According to r2SCAN+rVV10, Nb3CoS6 [P6322] has a DOS within ~0.4 eV of E_F of 0.417 states/eV per atom.
According to MACE-MPA-0 (machine-learned potential), a nanosheet of Sc2MgBr6 [C2/m] (1-layer-thick film) (remark: doubtful: it includes the strain energy of another functional's geometry) has a formation energy of -1.67 eV/atom.
According to DFT-PBEsol, IrRuMo4WTa [Pmm2] has a DOS within ~0.4 eV of E_F of 1.010 states/eV per atom, a Hill shear modulus of 120.6 GPa, a modulus of elasticity (Hill average) of 318.4 GPa, an ω_max(Γ) of the simulation cell of 276.2 1/cm, a ΔH_mix relative to W2Mo4RuIr (Pmmm) and Ta2Mo4RuIr (Pmmm) of -3.800 meV/atom and a Poisson's ratio (Voigt–Reuss–Hill average) of 0.320.
At the DFT-HSE06 level, the (11-20) surface of Mg2HgZnTe4 [P3m1] (4.5 Å film) shows an electron affinity (EA) of 3.04 eV.
At the DFT-HSE06 level, the (100) ruthenium(IV) oxide surface [C2/m] (d_slab = 6.9 Å) shows a DOS within ~0.2 eV of E_F of 0.178 states/eV per atom.
At the DFT-r2SCAN level, a neutral Zn vacancy in Mg2Rh2Zn [P4/mbm] (40-atom cell) shows an avg. 1NN radial relaxation around the defect (+ outward, − inward) of -0.111 Å and a maximum change in position of a host atom of 0.128 Å.
According to DFT-PBEsol, N replacing O (6-fold site) in NpNa4O5 [I4/m] (substitution level 1/15) has a unit-cell parameter a of 7.626 Å, a lattice constant c of 4.515 Å, an average nearest-neighbor distance at the 6-coordinate dopant site of 2.377 Å and an atomic volume change ΔΩ/Ω_0 of 0.968 %.
According to PBEsol+DMFT, Bi substituting for V in TiVO4 [Pmc21] (1 in 4) has a long-time d-shell moment in the paramagnet (maximum over sites) of 0.960 μ_B and a largest instantaneous d-shell magnetic moment of 1.598 μ_B.